Within DFT (r2SCAN), Y2Al3Ge2 (C2/m, monoclinic) is found to have a ΔEf of -0.6 eV per atom.